Computed values

With DFT-PBEsol, we obtain for CuInAsCl in No. 24 (+1% biaxial strain in the (100) plane) an average volume per atom of 24.3 Å3/atom.
With SevenNet-l3i5+D3(BJ) (machine-learned potential), we obtain for ZnTlInO4 in No. 160 an average volume per atom of 13.9 Å3/atom.
Calculations on SbTe3 in No. 160 with DFT-PBEsol yield an average volume per atom of 29.9 Å3/atom.
Calculations on ordered TlGeBr1.5I1.5 in No. 8 with DFT-PBEsol yield an average volume per atom of 37.3 Å3/atom.